Computed values

[r²SCAN+D3(BJ)] ordered Sn0.5Ge0.5Bi2Te4 [Cm, #8], 2D form, 1 layer thick: average nearest-neighbor distance = 3.016 angstrom, thickness between the outermost atoms = 11.45 angstrom, cell parameter a = 4.334 angstrom, b-axis length = 7.512 angstrom
[PET-MAD-S 1.6 (machine-learned potential)] ordered AlP0.2As0.8 [Imm2, #44]: bulk modulus K = 70 GPa